Simulation summary

Task: estimate the r2SCAN result for the (100) face of TaRhBa2O6 (P4/mmm).
Answer: surface energy 1.2 J/m2

Task: estimate the r2SCAN result for the (001) face of Mo3Ta5HfLa (P4/nmm).
Answer: surface energy 0.7 J/m2

Task: estimate the r2SCAN result for the (100) face of HZO (HfZrO4) (P21).
Answer: surface energy 2.0 J/m2

Q: What does PBE give for the (10-10) face of PaB2 (P6/mmm)?
A: The surface energy is 2.7 J/m2.

Task: estimate the PBE result for the (110) surface of Th2GeS (P4/nmm).
Answer: surface energy 0.8 J/m2

Task: estimate the PBE result for the (100) face of rocksalt thorium monocarbide (Fm-3m).
Answer: surface energy 0.8 J/m2

Task: estimate the r2SCAN+rVV10 result for the (001) surface of CaN (C2/m).
Answer: surface energy 0.9 J/m2

Task: estimate the r2SCAN result for the (001) face of Au2Os3Hf4K (P4/mmm) (another cut).
Answer: surface energy 0.9 J/m2

Q: What does r2SCAN+rVV10 give for the (001) surface of Ba2NbO4 (I4/mmm)?
A: The surface energy is 0.6 J/m2.

Task: estimate the PBE result for the (10-12) face of Ga4YBa (P6/mmm).
Answer: surface energy 0.7 J/m2

Q: What does PBE give for the (001) face of Ir4LiCsSi4 (P4mm) (another cut)?
A: The surface energy is 0.4 J/m2.

Q: What does r2SCAN give for the (103) surface of LaNi2Si2 (I4/mmm) (no spin)?
A: The surface energy is 1.2 J/m2.

Task: estimate the vdW-DF3-opt2 result for the (13-1) face of BiTlCl6 (C2/m) (remark: perhaps lowered by a distortion).
Answer: surface energy 0.2 J/m2

Task: estimate the r2SCAN+rVV10 result for the (110) face of full-Heusler TiFe2Si (no spin).
Answer: surface energy 3.3 J/m2

Q: What does r2SCAN+rVV10 give for the (11-1) face of Tl2NaF4 (C2/m)?
A: The surface energy is 0.3 J/m2.

Q: What does PBE give for the (111) face of Ir3Cr (Pm-3m)?
A: The surface energy is 2.5 J/m2.